Computed values

non-crystalline InGaZnO₄, Zn atom (bonded to 4 O; 3.88 Å from the defect) at interstitial H (charge +1; as a hydroxyl; nearest metals Ga at 2.4 Å, Ga at 2.5 Å, Zn at 2.7 Å, Ga at 3.0 Å and Ga at 3.1 Å) by r2SCAN (remark: such values missed their lab check; a learned potential made the glass; the sign means little, as η is near 1) => nuclear quadrupole coupling constant C_Q of ⁶⁷Zn 20.5 MHz, quadrupole asymmetry parameter η 0.90